Calculated properties

formula	symmetry	functional	450 nm reflectance [%]	550 nm reflectance [%]	633 nm reflectance [%]	650 nm reflectance [%]
HfTi2Pt9	P4/mmm	r²SCAN	60	62	60	59
MAX-phase V2GaC	-	r²SCAN	52	51	48	47
orthorhombic Sc6NiPd5	Immm	r²SCAN	24	43	51	54
orthorhombic La3Ir2Pt2Si4	Immm	r²SCAN	39	40	47	48